When Cu substituting for Rh in Ti5Rh3 (Im-3m) (1 in 12) is calculated with rMS-RPBEl (remark: doubtful: it includes the strain energy of another functional's geometry), the substitution energy is 1.60 eV.